First-principles data

crystal  system  theory  remark  surface stress along the 5.23 Å cell edge (tensile positive) [N/m]  surface stress perpendicular to the 5.23 Å cell edge (tensile positive) [N/m]  surface shear stress magnitude along the 5.23 Å cell vector [N/m]
a free-standing (100) film of 6 cation layers cut from monoclinic (P21/c) ZrO2  with 2 HF taken up on each face per 28 Å² cell  r²SCAN+rVV10  not checked against measurements  -0.56  1.06  0.00
a free-standing (100) film of 10 cation layers cut from α-PbO2-type (Pbcn) SnO2  indexed on a 4.7 × 5.7 × 5.2 Å cell, bare  r²SCAN+rVV10  not checked against measurements  -2.39  -0.91  0.00